HSE06 predicts that MnFePtPd (space group Imm2, No. 44) (remark: doubtful: it relaxed to a cell whose proportions differ from the given one's by over 8%) has a total magnetic moment per atom of 0.00 μB/atom.
HSE06 predicts that ordered Mg0.5Hg0.5GeP2 (space group I-4, No. 82) has a theoretical minimum direct band gap of 1.889 eV and a median energy of optical transitions of 4.805 eV.
PBEsol gives LaO2 (space group Fm-3m, No. 225) (remark: doubtful: a missing or small moment may come from starting with too little spin, or none) a formation energy per atom of -2.72 eV atom⁻¹.
SOGGA11 predicts that Sr3MgFe2O9 (space group P-3m1, No. 164) (-1.5% (0001) biaxial strain) (remark: doubtful) has a conduction-band effective mass of 2.42 m₀.